Pu₂YNa₃S₆ in C2/m was studied in DFT (r2SCAN), where its electron effective mass m* equals 13.00 m_0. Pd₈Ge₂As in C2/m was studied in DFT (r2SCAN), where its volume per atom equals 15.2 Å³/atom. PaHBr₂ in R3m was studied in r²SCAN+rVV10, where its interband contribution to ε_2 at 0.5 eV equals 8.8, its interband contribution to ε_2 at 0.75 eV equals 8.8, its interband contribution to ε_2 at 1 eV equals 14, its interband contribution to ε_2 at 1.25 eV equals 7.1, its interband contribution to ε_2 at 1.5 eV equals 2.2 and its interband contribution to ε_2 at 2 eV equals 1.2. Sn₃Ni₄Ca₄ in Cmcm was studied in DFT (r2SCAN), where its N(E_F) equals 0.49 per eV per atom. SrNiPdAs2 in P4/nmm was studied in DFT (r2SCAN), where its ħω_p equals 4.02 eV, its √⟨v_F²⟩ equals 4.49 ×10⁵ m/s, its bulk resistivity × electron mean free path equals 15.9 ×10⁻¹⁶ Ω m², its lowest free-carrier plasma energy equals 1.51 eV, its highest plasma frequency ω_p in any direction equals 4.80 eV and its electrical resistivity times electron mean free path (ρ·λ) for transport along the best axis equals 11.3 ×10⁻¹⁶ Ω m². SrYAuSi3 in Fmmm was studied in DFT (r2SCAN), where its EFG V_zz (Sr) equals -1.44 ×10²¹ V/m², its η of the EFG at Sr equals 0.50, its Sr quadrupolar coupling magnitude equals 10.6 MHz, its frequency of the uppermost Sr NQR line equals 1.73 MHz, its EFG V_zz (Y) equals -1.53 ×10²¹ V/m² and its η of the EFG at Y equals 0.61. ordered Ag₂In₀.₅Ga₀.₅ in Cmcm was studied in DFT (r2SCAN), where its interband contribution to ε_2 at 0.5 eV equals 74, its interband contribution to ε_2 at 0.75 eV equals 58, its interband contribution to ε_2 at 1 eV equals 47, its interband contribution to ε_2 at 1.25 eV equals 41, its interband contribution to ε_2 at 1.5 eV equals 39 and its interband contribution to ε_2 at 2 eV equals 24. Within DFT (r2SCAN), ordered SrPd₂In₁.₅Ga₀.₅ in P4̄m2 is found to have a Pd–Ga nearest-neighbor distance of 2.63 Å, a Pd–In nearest-neighbor distance of 2.63 Å and a Sr–Pd nearest-neighbor distance of 3.42 Å. Within r²SCAN+U, Mn2SnO4 in Pbam is found to have an average Bader volume per Mn atom of 10.3 Å³, an average Bader volume per Sn atom of 9.8 Å³ and an average Bader volume per O atom of 12.6 Å³. Within DFT (r2SCAN), Al₄Nb₅ in P6₃/mcm is found to have a volume per atom of 16.9 Å³/atom. LaNaRb₂Cl₆ in P2₁/c was studied in r²SCAN+rVV10, where its valence-band separation E_v1 − E_v2 equals 0.00 eV. Within DFT (r2SCAN), Hf2Pd9Te in P4/mmm is found to have an incompressibility of 160 GPa.